Relaxed structures from a DFT study of Nb in place of Hf at the 180° domain wall on (100) in polar orthorhombic (Pca21) HfO2

They can include metastable forms and reference structures, such as a clean host or a free molecule. Learned potentials proposed many of the starting structures, and made any amorphous part.

The defect with the wall at one place (Hf63NbO128, charge +1), relaxed in r2SCAN+rVV10:
192
Lattice="5.0433 5.0175 0 -5.0433 5.0175 0 -0.0796 -0.0986 41.7542" pbc="T T T"
Hf -4.944 4.926 0.164
Hf 0.099 4.926 0.164
O -2.792 5.776 0.609
O 2.251 5.775 0.609
O -1.238 3.402 1.254
O -1.238 8.419 1.255
O 1.282 3.591 1.362
O 1.282 8.608 1.362
O -0.47 0.784 1.945
O -0.471 5.802 1.945
Hf -2.4 4.883 2.429
Hf 2.643 4.883 2.429
Hf 0.073 2.56 2.769
Hf 0.073 7.578 2.769
O -3.079 6.617 3.247
O 1.965 6.618 3.246
O -1.163 3.936 3.851
O 3.88 3.936 3.851
O -3.69 3.921 3.982
O 1.353 3.921 3.982
O -0.586 1.58 4.532
O -0.586 6.598 4.531
Hf -2.429 2.554 5.03
Hf -2.429 7.572 5.03
Hf 0.094 4.883 5.377
Hf 0.094 9.9 5.377
O -3.109 5.864 5.893
O 1.934 5.864 5.893
O -1.168 3.513 6.446
O -1.168 8.53 6.446
O 1.355 3.515 6.603
O 1.355 8.533 6.603
O -0.589 0.844 7.149
O -0.589 5.862 7.149
Hf -2.426 4.887 7.644
Hf 2.618 4.887 7.644
Hf 0.092 2.555 7.986
Hf 0.092 7.572 7.987
O -3.114 6.59 8.519
O 1.93 6.59 8.519
O -1.167 3.923 9.059
O 3.876 3.923 9.06
O -3.688 3.925 9.221
O 1.355 3.926 9.22
O -0.592 1.576 9.767
O -0.591 6.594 9.767
Hf -2.426 2.552 10.257
Hf -2.427 7.57 10.257
Hf -4.95 4.884 10.599
Hf 0.094 4.885 10.599
O -3.115 5.868 11.14
O 1.928 5.868 11.141
O -1.167 3.52 11.674
O -1.167 8.536 11.678
O 1.356 3.513 11.837
O 1.356 8.532 11.84
O -0.591 0.846 12.387
O -0.59 5.865 12.388
Hf -2.426 4.889 12.87
Hf 2.617 4.888 12.87
Hf 0.094 2.555 13.211
Hf 0.094 7.576 13.213
O -3.113 6.591 13.759
O 1.929 6.591 13.761
O -1.167 3.92 14.289
O 3.877 3.923 14.3
O 1.356 3.931 14.447
O -3.689 3.928 14.461
O -0.584 1.577 15.014
O -0.587 6.602 15.014
Hf -2.426 2.553 15.486
Hf -2.427 7.57 15.481
Hf -4.948 4.88 15.835
Hf 0.096 4.886 15.815
O -3.105 5.86 16.375
O 1.936 5.866 16.377
O -1.163 3.527 16.898
O -1.173 8.537 16.93
O 1.353 3.513 17.044
O 1.353 8.533 17.085
O -0.586 0.842 17.649
O -0.567 5.844 17.649
Hf -2.412 4.888 18.103
Hf 2.61 4.9 18.104
Hf 0.119 2.564 18.403
Hf 0.081 7.577 18.452
O -3.061 6.632 18.936
O 1.951 6.64 18.971
O -1.183 3.823 19.524
O 1.345 3.939 19.626
O 3.879 3.931 19.566
O -3.742 3.982 19.692
O -0.434 1.501 20.323
O -0.532 6.614 20.301
Hf -2.471 2.545 20.738
Hf -2.454 7.546 20.71
Hf 0.132 4.857 21.041
Nb -4.937 4.865 21.063
O -2.903 5.687 21.427
O 2.205 5.722 21.441
O -1.255 8.692 22.135
O 1.248 3.284 22.184
O -1.284 3.636 22.166
O 1.219 8.329 22.172
O 0.166 0.672 22.849
O 0.236 5.703 22.92
Hf -2.661 4.846 23.331
Hf 2.367 4.875 23.332
Hf -0.123 2.557 23.664
Hf -0.126 7.544 23.664
O -2.084 6.647 24.023
O 2.963 6.654 24.055
O -3.899 3.954 24.716
O 1.143 3.953 24.732
O -1.372 3.899 24.828
O 3.663 3.895 24.824
O 0.524 1.583 25.37
O 0.515 6.625 25.409
Hf -2.657 2.559 25.928
Hf 2.386 2.559 25.919
Hf -0.126 4.884 26.273
Hf 4.912 4.877 26.266
O -1.988 5.846 26.709
O 3.058 5.848 26.716
O 1.133 3.497 27.307
O 1.132 8.521 27.309
O -1.389 8.532 27.449
O -1.389 3.518 27.451
O 0.548 0.842 27.986
O 0.55 5.855 27.997
Hf -2.653 4.881 28.535
Hf 2.393 4.877 28.537
Hf -0.129 2.549 28.881
Hf -0.129 7.567 28.881
O -1.971 6.594 29.352
O 3.073 6.592 29.354
O -3.91 3.928 29.913
O 1.133 3.926 29.914
O -1.389 3.918 30.07
O 3.655 3.918 30.07
O 0.557 1.57 30.607
O 0.556 6.59 30.61
Hf -2.65 2.553 31.15
Hf 2.394 2.553 31.15
Hf -0.129 4.885 31.493
Hf 4.914 4.885 31.493
O -1.966 5.86 31.979
O 3.077 5.86 31.979
O 1.132 3.51 32.528
O 1.132 8.528 32.529
O -1.389 3.514 32.688
O -1.389 8.532 32.688
O 0.557 0.846 33.229
O 0.556 5.863 33.229
Hf -2.649 4.881 33.763
Hf 2.394 4.881 33.763
Hf -0.131 2.55 34.106
Hf -0.131 7.567 34.106
O -1.968 6.593 34.599
O 3.075 6.593 34.599
O -3.911 3.922 35.146
O 1.132 3.922 35.146
O -1.389 3.925 35.302
O 3.655 3.925 35.302
O 0.552 1.573 35.855
O 0.552 6.591 35.855
Hf -2.651 2.554 36.373
Hf 2.392 2.555 36.373
Hf -0.128 4.883 36.721
Hf 4.916 4.883 36.721
O -1.971 5.857 37.217
O 3.072 5.857 37.217
O 1.133 3.516 37.767
O 1.133 8.534 37.767
O -1.394 3.501 37.898
O -1.394 8.519 37.898
O 0.521 0.82 38.502
O 0.521 5.837 38.502
Hf -2.631 4.877 38.981
Hf 2.413 4.877 38.981
Hf -0.158 2.554 39.322
Hf -0.158 7.572 39.322
O -2.087 6.653 39.804
O 2.956 6.653 39.804
O -3.839 3.846 40.387
O 1.204 3.846 40.387
O -1.319 4.035 40.494
O 3.724 4.035 40.494
O 0.234 1.661 41.14
O 0.234 6.679 41.14
Hf -2.657 2.511 41.587
Hf 2.387 2.511 41.587

The defect with the wall at one place (Hf63NbO128, charge +1), relaxed in r2SCAN+rVV10:
192
Lattice="5.0433 5.0175 0 -5.0433 5.0175 0 -0.0796 -0.0986 41.7542" pbc="T T T"
Hf -4.944 4.925 0.163
Hf 0.099 4.925 0.163
O -2.791 5.776 0.609
O 2.252 5.775 0.608
O -1.238 3.403 1.254
O -1.238 8.42 1.254
O 1.282 3.591 1.362
O 1.282 8.608 1.362
O -0.47 0.785 1.944
O -0.47 5.802 1.944
Hf -2.4 4.884 2.428
Hf 2.643 4.885 2.428
Hf 0.073 2.562 2.769
Hf 0.073 7.579 2.768
O -3.079 6.619 3.246
O 1.964 6.619 3.246
O -1.164 3.938 3.85
O 3.879 3.938 3.85
O -3.691 3.923 3.982
O 1.352 3.923 3.982
O -0.588 1.582 4.531
O -0.588 6.6 4.531
Hf -2.431 2.557 5.029
Hf -2.431 7.575 5.029
Hf 0.092 4.885 5.376
Hf 0.093 9.903 5.377
O -3.112 5.867 5.893
O 1.931 5.867 5.893
O -1.171 3.516 6.446
O -1.171 8.533 6.446
O 1.352 3.519 6.603
O 1.352 8.536 6.603
O -0.593 0.848 7.148
O -0.592 5.865 7.148
Hf -2.429 4.891 7.643
Hf 2.614 4.891 7.643
Hf 0.089 2.559 7.986
Hf 0.089 7.576 7.986
O -3.118 6.594 8.519
O 1.925 6.594 8.519
O -1.171 3.928 9.058
O 3.872 3.928 9.059
O -3.692 3.93 9.221
O 1.351 3.93 9.22
O -0.597 1.581 9.766
O -0.597 6.599 9.766
Hf -2.431 2.557 10.256
Hf -2.431 7.575 10.256
Hf -4.955 4.889 10.598
Hf 0.089 4.89 10.598
O -3.121 5.874 11.141
O 1.922 5.875 11.142
O -1.172 3.525 11.674
O -1.172 8.542 11.677
O 1.351 3.519 11.838
O 1.351 8.538 11.841
O -0.598 0.852 12.385
O -0.597 5.871 12.386
Hf -2.432 4.895 12.869
Hf 2.611 4.895 12.87
Hf 0.088 2.56 13.21
Hf 0.088 7.582 13.212
O -3.121 6.595 13.761
O 1.92 6.595 13.762
O -1.173 3.925 14.288
O 3.871 3.93 14.299
O -3.695 3.933 14.463
O 1.351 3.935 14.451
O -0.596 1.582 15.008
O -0.599 6.606 15.007
Hf -2.432 2.559 15.485
Hf -2.434 7.576 15.482
Hf -4.957 4.888 15.834
Hf 0.086 4.893 15.814
O -3.12 5.873 16.379
O 1.92 5.878 16.382
O -1.171 3.534 16.897
O -1.18 8.544 16.929
O 1.344 3.522 17.056
O 1.349 8.544 17.092
O -0.605 0.858 17.633
O -0.588 5.861 17.626
Hf -2.422 4.899 18.102
Hf 2.599 4.911 18.102
Hf 0.102 2.572 18.41
Hf 0.077 7.579 18.451
O -3.104 6.615 18.963
O 1.93 6.627 18.994
O -1.188 3.854 19.52
O 3.881 3.956 19.557
O 1.343 3.934 19.654
O -3.741 3.97 19.723
O -0.616 6.587 20.233
O -0.546 1.486 20.284
Hf -2.454 7.565 20.711
Hf -2.469 2.567 20.752
Nb -4.978 4.887 21.075
Hf 0.088 4.878 21.067
O -3.166 5.811 21.532
O 1.938 5.841 21.566
O -1.184 3.519 22.123
O -1.157 8.602 22.073
O 1.347 3.483 22.232
O 1.314 8.522 22.232
O -0.453 0.766 22.847
O -0.524 5.83 22.88
Hf -2.454 4.892 23.35
Hf 2.596 4.888 23.34
Hf 0.117 2.578 23.671
Hf 0.129 7.577 23.682
O -2.829 6.735 24.032
O 2.27 6.74 24.032
O -1.278 3.806 24.781
O 3.766 3.776 24.765
O -3.801 4.124 24.791
O 1.238 4.125 24.775
O 0.222 1.704 25.511
O 0.276 6.721 25.519
Hf 2.369 2.562 25.945
Hf -2.654 2.565 25.952
Hf -0.115 4.888 26.281
Hf -0.12 9.897 26.283
O -2.065 5.806 26.665
O 2.967 5.792 26.669
O 1.145 3.473 27.338
O 1.151 8.49 27.345
O -1.374 3.527 27.45
O -1.376 8.538 27.443
O 0.526 0.808 28.017
O 0.521 5.822 28.027
Hf -2.652 4.867 28.541
Hf 2.391 4.866 28.541
Hf -0.125 2.543 28.885
Hf -0.124 7.561 28.884
O -1.983 6.596 29.337
O 3.062 6.594 29.336
O -3.905 3.924 29.928
O 1.137 3.921 29.927
O -1.384 3.909 30.07
O 3.66 3.91 30.069
O 0.552 1.568 30.615
O 0.552 6.588 30.617
Hf -2.648 2.547 31.151
Hf 2.396 2.547 31.151
Hf -0.125 4.877 31.496
Hf -0.124 9.894 31.496
O -1.967 5.85 31.974
O 3.076 5.85 31.974
O 1.137 3.501 32.534
O 1.137 8.519 32.535
O -1.385 3.507 32.688
O -1.385 8.524 32.687
O 0.557 0.837 33.232
O 0.557 5.855 33.232
Hf -2.645 4.875 33.763
Hf 2.398 4.875 33.763
Hf -0.127 2.544 34.107
Hf -0.127 7.562 34.107
O -1.967 6.589 34.597
O 3.077 6.589 34.597
O -3.908 3.918 35.148
O 1.136 3.918 35.147
O -1.385 3.92 35.301
O 3.658 3.92 35.301
O 0.554 1.57 35.856
O 0.554 6.587 35.856
Hf -2.649 2.551 36.373
Hf 2.395 2.551 36.373
Hf -0.125 4.879 36.721
Hf 4.918 4.878 36.72
O -1.969 5.853 37.216
O 3.074 5.853 37.216
O 1.135 3.513 37.767
O 1.135 8.53 37.767
O -1.392 3.498 37.897
O -1.392 8.516 37.897
O 0.522 0.817 38.502
O 0.522 5.834 38.502
Hf -2.629 4.874 38.98
Hf 2.414 4.874 38.98
Hf -0.156 2.551 39.321
Hf -0.156 7.569 39.321
O -2.087 6.652 39.803
O 2.956 6.652 39.803
O -3.838 3.845 40.387
O 1.205 3.845 40.387
O -1.318 4.034 40.493
O 3.725 4.034 40.493
O 0.234 1.661 41.14
O 0.234 6.678 41.14
Hf -2.655 2.511 41.586
Hf 2.388 2.511 41.586

The defect with the wall at one place (Hf63NbO128, charge +1), relaxed in r2SCAN+rVV10:
192
Lattice="5.0433 5.0175 0 -5.0433 5.0175 0 -0.0796 -0.0986 41.7542" pbc="T T T"
Hf -4.941 4.927 0.164
Hf 0.102 4.927 0.164
O -2.789 5.777 0.609
O 2.254 5.776 0.609
O -1.235 3.403 1.254
O -1.235 8.421 1.254
O 1.284 3.592 1.362
O 1.284 8.609 1.362
O -0.468 0.785 1.945
O -0.468 5.802 1.945
Hf -2.398 4.884 2.428
Hf 2.646 4.884 2.428
Hf 0.075 2.562 2.769
Hf 0.075 7.579 2.769
O -3.077 6.619 3.246
O 1.966 6.619 3.246
O -1.162 3.937 3.85
O 3.881 3.937 3.851
O -3.689 3.922 3.982
O 1.354 3.922 3.982
O -0.585 1.581 4.531
O -0.586 6.599 4.531
Hf -2.429 2.556 5.029
Hf -2.429 7.573 5.029
Hf 0.094 4.884 5.376
Hf 0.094 9.901 5.377
O -3.11 5.866 5.893
O 1.933 5.866 5.893
O -1.169 3.514 6.446
O -1.169 8.531 6.446
O 1.354 3.517 6.603
O 1.354 8.534 6.603
O -0.591 0.846 7.148
O -0.591 5.863 7.148
Hf -2.428 4.889 7.643
Hf 2.616 4.889 7.643
Hf 0.09 2.557 7.986
Hf 0.09 7.574 7.986
O -3.117 6.592 8.519
O 1.927 6.591 8.519
O -1.17 3.925 9.058
O 3.873 3.925 9.059
O -3.691 3.927 9.221
O 1.352 3.928 9.22
O -0.596 1.578 9.766
O -0.596 6.596 9.766
Hf -2.43 2.554 10.256
Hf -2.431 7.571 10.256
Hf -4.954 4.886 10.598
Hf 0.089 4.886 10.598
O -3.121 5.871 11.14
O 1.922 5.871 11.141
O -1.172 3.522 11.673
O -1.172 8.538 11.676
O 1.351 3.515 11.838
O 1.351 8.534 11.841
O -0.598 0.848 12.384
O -0.598 5.867 12.386
Hf -2.433 4.892 12.869
Hf 2.611 4.891 12.869
Hf 0.087 2.557 13.21
Hf 0.087 7.578 13.212
O -3.123 6.591 13.76
O 1.919 6.59 13.762
O -1.174 3.921 14.287
O 3.87 3.925 14.298
O -3.696 3.928 14.464
O 1.35 3.93 14.452
O -0.598 1.578 15.007
O -0.602 6.601 15.004
Hf -2.434 2.554 15.485
Hf -2.435 7.571 15.482
Hf -4.959 4.884 15.833
Hf 0.084 4.888 15.813
O -3.125 5.87 16.379
O 1.915 5.875 16.383
O -1.174 3.529 16.897
O -1.183 8.54 16.927
O 1.341 3.519 17.061
O 1.347 8.541 17.094
O -0.612 0.855 17.628
O -0.595 5.858 17.619
Hf -2.425 4.896 18.102
Hf 2.596 4.906 18.103
Hf 0.095 2.565 18.412
Hf 0.071 7.573 18.448
O -3.115 6.606 18.968
O 1.921 6.618 18.998
O -1.193 3.852 19.521
O 3.876 3.949 19.554
O 1.339 3.924 19.667
O -3.746 3.964 19.732
O -0.631 6.571 20.211
O -0.567 1.473 20.265
Hf -2.457 7.555 20.713
Hf -2.479 2.563 20.753
Nb -4.991 4.887 21.076
Hf 0.079 4.873 21.069
O -3.205 5.828 21.553
O 1.906 5.859 21.589
O -1.178 3.487 22.126
O -1.15 8.581 22.065
O 1.358 3.497 22.266
O 1.317 8.536 22.259
O -0.542 0.795 22.807
O -0.634 5.867 22.817
Hf -2.452 4.868 23.361
Hf 2.598 4.871 23.353
Hf 0.096 2.552 23.698
Hf 0.094 7.548 23.701
O -3.083 6.614 24.15
O 1.967 6.62 24.145
O -1.186 3.9 24.732
O 3.857 3.883 24.71
O -3.709 3.932 24.849
O 1.331 3.939 24.838
O -0.493 1.6 25.481
O -0.479 6.628 25.502
Hf -2.443 2.537 25.965
Hf -2.441 7.55 25.96
Hf -4.922 4.853 26.291
Hf 0.119 4.853 26.295
O -2.805 5.707 26.653
O 2.232 5.707 26.651
O 1.242 3.295 27.398
O -1.278 3.627 27.397
O 1.242 8.315 27.405
O -1.278 8.649 27.391
O 0.248 0.699 28.137
O 0.246 5.714 28.144
Hf -2.667 4.86 28.564
Hf 2.375 4.861 28.562
Hf -0.116 2.538 28.897
Hf -0.117 7.556 28.897
O -2.073 6.642 29.288
O 2.972 6.64 29.288
O 1.149 3.949 29.96
O -3.895 3.95 29.961
O -1.375 3.9 30.066
O 3.669 3.901 30.065
O 0.523 1.601 30.644
O 0.523 6.619 30.645
Hf -2.652 2.557 31.155
Hf 2.392 2.558 31.155
Hf -0.124 4.88 31.499
Hf 4.919 4.88 31.499
O -1.982 5.847 31.956
O 3.061 5.847 31.956
O 1.139 3.504 32.547
O 1.139 8.522 32.547
O -1.383 3.514 32.687
O -1.383 8.531 32.687
O 0.55 0.838 33.238
O 0.55 5.855 33.239
Hf -2.646 4.88 33.764
Hf 2.397 4.88 33.764
Hf -0.125 2.551 34.109
Hf -0.125 7.569 34.109
O -1.97 6.597 34.592
O 3.073 6.597 34.592
O -3.905 3.926 35.153
O 1.139 3.926 35.153
O -1.383 3.925 35.301
O 3.66 3.925 35.301
O 0.553 1.577 35.859
O 0.553 6.594 35.859
Hf -2.647 2.556 36.373
Hf 2.397 2.556 36.373
Hf -0.123 4.883 36.721
Hf 4.921 4.883 36.721
O -1.969 5.856 37.215
O 3.074 5.856 37.215
O 1.138 3.515 37.769
O 1.138 8.533 37.769
O -1.389 3.502 37.897
O -1.389 8.519 37.897
O 0.524 0.819 38.503
O 0.524 5.837 38.503
Hf -2.626 4.877 38.981
Hf 2.417 4.877 38.981
Hf -0.153 2.555 39.322
Hf -0.153 7.572 39.322
O -2.084 6.655 39.803
O 2.959 6.655 39.803
O -3.835 3.847 40.388
O 1.208 3.847 40.388
O -1.315 4.036 40.493
O 3.728 4.036 40.493
O 0.237 1.663 41.14
O 0.237 6.68 41.14
Hf -2.653 2.512 41.586
Hf 2.39 2.512 41.586
